At the AM05 level, the neutral tellurium vacancy (VTe) (site 2 of 2) in Sr₄Te₃ (No. 166) (28-site supercell) shows a calculated occupied-unoccupied gap of 0.000 eV. According to DFT-HSE06, Sc₃BiSeS₅ (No. 11) has a calculated band gap of 2.3 eV.